Calculated properties

near-interface hydrogen interstitial in SiO2/Si(001) model 2, 1.1 Å into the Si from interface 1, bonded to 2 Si at charge +1, bonded to 1 Si at charge -1 by HSE (remark: one site in one model; a metastable level; includes a wider rearrangement of the stack; its depth differs with its charge; this method missed its lab check; includes rebonding) → total mass-weighted displacement, 0/-1 6.6 amu^½ Å
complex formation equilibrium C2H4O2 + [Hf(C2H3O2)(OH)(H2O)4]²⁺ ⇌ [Hf(C2H3O2)2(H2O)4]²⁺ + H2O in aqueous medium, ligand, in any protonation state: acetate by DLPNO-CCSD(T)/CBS//B3LYP-D4 plus ωB97M-V/SMD solvation with no outer waters (remark: not checked against measurements, and ωB97M-V/SMD's mean absolute error on binding constants is 9.3 log units) → log K at 25 °C 1.0
amorphous In-Zn mixed oxide with a molar In-to-Zn ratio of 1:2, Zn atom (bonded to 4 O at 1.90 to 2.05 Å), quenched, defect-free, sample ID 6 by LAK on r2SCAN geometries (remark: such values missed their lab check; a learned potential made the glass) → zinc-67 quadrupolar coupling C_Q -20.4 MHz
amorphous In-Ga-Zn-O (In:Ga:Zn = 10:1:1), O atom (neighbours In at 2.07 Å (which has 4 O), In at 2.14 Å (5 O), In at 2.17 Å (5 O); 2.42 Å from the defect) at an O vacancy (charge 0; the missing O was bonded to 4 In; nearest metals In at 1.8 Å, In at 2.0 Å, In at 2.4 Å, In at 2.7 Å and In at 3.9 Å), spectrum broadened by 1 eV, photon energies calibrated using the experimental ZnO peak by LAK with a full core hole on r2SCAN geometries (remark: not checked against measurements; a learned potential made the glass) → σ_peak (O K-edge absorption, 1st of 4 peaks) 0.91 Mb, O K-edge XAS intensity at the top of peak 2 of 4 (as a cross section) 0.59 Mb, absolute height of the 3rd of 4 oxygen K-edge absorption peaks 0.59 Mb, O K-edge XAS intensity at the top of peak 4 of 4 (as a cross section) 0.59 Mb
alpha-Al2O3, Hf(Al)-F(O) pair, charge -1, spin 1/2, about C1 symmetry, nucleus: O with 4 Al at 1.86 to 1.98 Å, 3.28 Å from the atom with the most spin by HSE → ¹⁷O principal hyperfine coupling constant (smallest in magnitude) -7.99 MHz, ¹⁷O principal hyperfine coupling constant (middle by magnitude) -8.59 MHz, ¹⁷O A-tensor eigenvalue of largest magnitude -12.9 MHz, A_iso^core(¹⁷O) 0.68 MHz
4H-SiC, W(C) defect, 4H structure, neutral defect, tungsten relaxed away from the hexagonal carbon site, resembling an interstitial-vacancy complex by HSE06 (partly with r2SCAN force constants) + T-matrix (remark: not checked against measurements; from a small supercell, whose images affect the defect strongly) → lowest frequency of resonant phonon scattering, identified from phase shifts, sharp or broad 3.9 THz
O-containing (101) twin boundary of NiSi (structure type MnP, O in interstitial positions), with 0.99 solute atoms per square nanometre by LAK + Landauer transport (remark: the same calculation in r2SCAN missed its lab check on pure metals' clean boundaries; a lower structure may exist; may not be converged) → increase in resistance-area product over the clean boundary 0.67 fΩ m², RA product 2.42 fΩ m²
clean AlN(10-10) surface, etch step *AlBr + HBr(g) → *AlBr-Br + H (on 1 N), where Br is shared with Al (HBr splitting its H-Br bond; once the site has reacted with 1 HBr), cell area 0.93 nm² by r2SCAN+rVV10 (remark: not checked against measurements; a barrierless path may exist; the molecule first splits at other atoms) → ΔE‡ from an intermediate 0.23 eV, transition state energy ETS referenced to the free reactants -0.75 eV
clean Ir(111), band of the C-C stretch of CH3 bonded to C (2 modes per cell) at the reacting site before the step ZnEt* → Zn* + Et* (earlier: ZnEt2 dissociates at its bond to Et), 1.0 nm² surface cell by GGA-PBEsol → average length of the stretching bonds 1.515 Å
(0001) face of hexagonal-phase La2O3 after hydroxylation, with OH at an areal density of 10.0 nm⁻², C atom (in C4H10AlO; bonded to H, O and 2 C) of the adsorbed product of the step O-H* + AlMe2(OiPr) → O-AlMe(OiPr)* + CH4, at a coverage of 0.83/nm² by PBEsol ΔSCF on r2SCAN+rVV10 geometries (remark: not checked against measurements; one of several forms of this termination; the surface is metastable, as it has a lower form; the product may have lower forms; a little less sure, as it converged slowly) → C 1s BE shift from gas-phase DMAI (reference atom: C bonded to H, O and 2 C) -1.58 eV
reaction Ni(Me-amd)2(g) + 3 chd(g) → Ni(s) + 3 C6H6(g) + 2 C2H4(g) + 4 HCN(g) + 6 H2(g), Me-amd: N,N'-dimethylacetamidinate, chd: 1,3-cyclohexadiene by RPBE//rev-vdW-DF2 (remark: this method missed its lab check, putting depositions too far uphill) → E_elec(products) − E_elec(reactants) 4.77 eV, Gibbs free energy of reaction at 200 °C and 1 bar partial pressure of each gas -4.01 eV, Gibbs free energy of reaction at 300 °C and 1 bar partial pressure of each gas -5.49 eV, Gibbs free energy of reaction at 400 °C and 1 bar partial pressure of each gas -6.98 eV
aqueous Ti(OH)3-OTi(OH)3 + HF reaction (Ti–O cleavage, TiO2 cluster model), 4 additional explicit H₂O, etchant at 1 mol L⁻¹, path starting with binding of the new group at the metal center by r2SCAN-D4/SMD//B3LYP-D4 (remark: this method missed its lab check; includes the metal's uptake of water; the metal may hold too few waters; forms with a further bridge, which can be much lower, were left out) → ΔGRC relative to isolated reactants (T = 25 °C) -11.4 kJ mol⁻¹, activation free energy from the separated reactants to the first transition state (Ti–F bond formation) at 25 °C 2.2 kJ mol⁻¹, ΔG of the intermediate vs. separated reactants (bond intact, new ligand other than H2O on the metal, 25 °C) -48.6 kJ mol⁻¹, G_rel(TS2) at 25 °C (Ti–O bond rupture, isolated reactants = 0) 0.3 kJ mol⁻¹, relative free energy of the product complex (PC) at 25 °C, with the sum of the isolated reactants set to zero -5.9 kJ mol⁻¹
a-La2Hf2O7, reaction Hf-O + NH3 → Hf-NH2 + H-O of one molecule with one Hf-O bond, at one 1.99 Å bond picked for a low product, with the attacked Hf bonded to 5 O, and the leaving O to 2 Hf and 2 La at angles of 95°, 124° and 127° to the bond by PBE0-D3(BJ) on r2SCAN+rVV10 geometries (remark: barely checked against measurements; a learned potential made the glass; other bonds change too; probably about 0.2 eV too low, to judge by coupled cluster on molecules; the search is unsure in glasses with a metal; the attacked bond doesn't fully break; a higher saddle may lie on the way) → transition-state energy relative to the gas-phase molecule and pristine glass 0.82 eV
pristine (-111) facet of m-HfO2, C atom (in C11H10Co2O5; bonded to O and Co; one of 4 alike) of the adsorbed product of the step CCTBA → CO* + C11H10Co2O5* (CCTBA dissociates at its Co-C bond), at a coverage of 0.76/nm² by PBEsol ΔSCF on r2SCAN+rVV10 geometries (remark: its lab check passed, but had no case like this; the product may have lower forms; less sure, as electrons probably drifted into a level that the hole pulls down) → EB(C 1s) (adsorbate-free surface E_vac = 0, calibrated to one experimental line) 292.60 eV
gas-phase dissociation ZnMe(SMe)⁺ → ZnMe + SMe⁺ (rearranged) by ωB97M-V//ωB97X-D3(BJ) (remark: not checked against measurements) → fragmentation energy at 0 K 2.71 eV
a-InGaZnO4 (6.9 OH/nm²), band of the bend of OH bonded to Ga and In (the lower in wavenumber of 2 such; one mode per cell) at the reacting site after the step O-Si(SiCl3)Cl2* + H2O → O-Si(SiCl3)Cl(OH)* + HCl (earlier: Si2Cl6 binds at O-H and loses Cl as HCl; SiCl3 = trichlorosilyl), 1.2 nm² surface cell by rev-vdW-DF2 (remark: such values missed their lab check in r2SCAN+rVV10; one small patch, and a learned potential made the glass; the product may have lower forms) → harmonic wavenumber 484 1/cm
N vacancy near the interface of SiO2 on Si3N4 (model 2), a-Si3N4 side, 1.2 Å from interface 2, site with 3 Si nearest neighbors by HSE (remark: one site in one model; shallow levels aren't counted; the defect moves or rebonds away from this site) → preferred charge state for a Fermi level at the valence band top of amorphous Si3N4 1 e, q(EF = E_CBM), a-Si3N4 -1 e
B on Ta's site in amorphous TaB2, mean over sites by PBEsol on r2SCAN geometries (remark: not checked against measurements; a learned potential made the glass; sites were chosen for an easy hop of the host's atom) → migration barrier into a neighboring Ta vacancy 0.92 eV
added chlorine atom in amorphous Ru70Ta30, avg. over cells, w/o ZPE by r²SCAN (remark: not checked against measurements; an unconverged hop may be higher; for H in metallic glasses such barriers are mostly above the measured ones; a learned potential made the glass) → per-atom activation energy of the permeation coefficient with Cl2 gas as the reference state 2.92 eV
amorphous Ga-Zn mixed oxide with a molar Ga-to-Zn ratio of 2:1, Ga atom (bonded to 4 O at 1.80 to 1.90 Å), quenched, defect-free, sample ID 7 by r2SCAN with semicore states (remark: such values missed their lab check; a learned potential made the glass) → ⁷¹Ga NMR quadrupolar coupling parameter C_Q -13.8 MHz
wurtzite GaN [P63mc], Li on Ga's site next to interstitial H, charge 0, spin 1/2, about Cs symmetry, nucleus: Ga with 4 N at 1.94 to 1.95 Å, 3.53 Å from the atom with the most spin by r2SCAN on HSE06 geometries → ⁶⁹Ga quadrupole coupling constant -1.37 MHz, net unpaired spin inside the atomic Voronoi polyhedron -0.002 electrons
protolytic elimination of HCl from Ta(CH3)3Cl2 + PH3 to form Ta(CH3)3(PH2)Cl in the gas phase by ωB97X-D3(BJ) → first reactant's reacting Ta–Cl bond length 2.33 Å, Mayer bond order of the reacting Ta-Cl bond in the first reactant 1.11, Hirshfeld atomic charge on tantalum in reactant 1 0.68 e, separation between the H and P atoms of the second reactant's reacting bond 1.42 Å, Mayer bond order of the reacting H-P bond in the second reactant 0.98
Al diffusion along the coincidence interface of Mo(110) with β-Si3N4(0001), 15:2 coincidence cell, rotation angle 19.5°, Si3N4 strained by 3.6% and 1.5% by RPBE (remark: the same calculation in r2SCAN missed its lab check; an idealized interface) → segregation energy relative to the most stable site in bulk Mo (negative = favourable) -0.34 eV
B-doped silica glass with B/Si = 4/15 (simulated as Si30B8O72), reaction B-O + HCl → B-Cl + H-O of one molecule with one B-O bond, in the pre-reaction complex at a representative 1.37 Å B–O bond, attacked B coordinated by 3 O, leaving O by 1 B and 1 Si at 131° to the bond by r2SCAN+rVV10 (remark: the glass is a bond-switching model) → Bader charge on B at the site of attack 2.43 e, Bader effective charge of the departing O atom -1.61 e, net Bader charge on the reacting molecule's Cl -0.41 e, net atomic charge of the transferred H from Bader analysis 0.40 e
O vacancy with added 2 F near the interface of SiO2 on Si0.5Ge0.5(001) strained to Si, at a depth of 0.3 Å in the Si0.5Ge0.5 from interface 1 by HSE (remark: one site in one model) → total spin magnetisation in charge state +2 0.00 μ_B
amorphous Ga-Zn mixed oxide with a molar Ga-to-Zn ratio of 5:1, H atom (neighbours Ga at 1.61 Å (which has 3 O), Ga at 2.03 Å (4 O); nearest O at 2.61 and 2.63 Å) at an O vacancy holding one H (charge 0; as H on metal; the missing O was bonded to 3 Ga; nearest metals Ga at 2.0 Å, Ga at 2.0 Å, Ga at 2.1 Å, Ga at 3.2 Å and Ga at 3.4 Å) by r²SCAN (remark: a learned potential made the glass; it may ionize in a larger cell; this form is never the stable one in HSE06) → site-projected s spin magnetisation (PAW sphere) 0.006 electrons
Co(Me-amd)2 adsorbed on Si-terminated CoSi2(111) precovered with 6.1 I per nm², 1.49 nm² cell, Me-amd: N,N'-dimethylacetamidinate by rev-vdW-DF2 (remark: an adsorbed state may be short-lived; the search may have missed a lower arrangement of the layer) → longest cobalt-nitrogen bond length in the adsorbate 1.89 Å, longest carbon-nitrogen bond length in the adsorbate 1.44 Å, length of the Co–C bond in the adsorbed state 2.35 Å, longest C–C bond in the adsorbed species 1.50 Å
O interstitial near the amorphous HfO2/amorphous Al2O3 interface, d = 3.1 Å from interface 1 into a-HfO2, first shell: 2 Hf / 1 O (charge +2), 3 Hf (charge -2) by HSE (remark: one site in one model; shallow levels aren't counted; includes a wider rearrangement of the stack; the defect moves or rebonds away from this site) → preferred charge state for a Fermi level at the valence band top of amorphous HfO2 2 e, q(EF = E_CBM), a-HfO2 -2 e
polar orthorhombic (Pca21) Hf0.75Zr0.25O2 with Ti on 6.25% of the cation sites, stress-free, one quasi-random Hf23Zr7Ti2O64 cell, single domain, axis 1 the long one and 3 along the polarization as counted from fluorite by GGA-PBEsol (remark: not checked against measurements) → elastic stiffness coefficient c11 (Voigt notation) 355 GPa, elastic stiffness coefficient c22 (Voigt notation) 385 GPa, elastic stiffness coefficient c33 (Voigt notation) 376 GPa, elastic stiffness coefficient c23 (Voigt notation) 123 GPa, elastic stiffness coefficient c13 (Voigt notation) 101 GPa, elastic stiffness coefficient c12 (Voigt notation) 135 GPa
diamond cubic Si [Fd-3m], Ag on Si's site next to interstitial H, charge 0, spin 1, about C3v symmetry, nucleus: Si with 4 Si at 2.33 to 2.36 Å, 2.33 Å from the atom with the most spin, mean of 6 alike by DD-PBE0 on HSE06 geometries (remark: not fully relaxed) → net unpaired spin inside the atomic Voronoi polyhedron 0.032 electrons
loss of one O atom from adsorbed HCOOH to the Rh(211) surface, leaving CHOH* and O*, at a chlorine precoverage of 5.6 atoms per nm², supercell area of 1.07 nm² by harmonic transition-state theory on optB88-vdW//rev-vdW-DF2 (remark: the same calculation in rev-vdW-DF2 missed its lab check on clean surfaces' barriers; the barrier may be too high, as the path starts above the reactants' lowest state) → lg(k_fwd/s⁻¹) at 200 °C -5.3, lg(k_fwd/s⁻¹) at 300 °C -2.3, lg(k_fwd/s⁻¹) at 400 °C -0.2, log10 of the site-normalized backward rate constant in s⁻¹ at unit coverages, 300 °C 6.2, decadic logarithm of the reactive sticking coefficient at 300 °C in the absence of blocking by the layer -13.5
LuAlSi [Cmcm] by r²SCAN (remark: not checked against measurements) → specific Sharvin conductance, (111) plane 0.456 ×10¹⁵ S/m², ballistic conductance per area, mean over all planes 0.404 ×10¹⁵ S/m²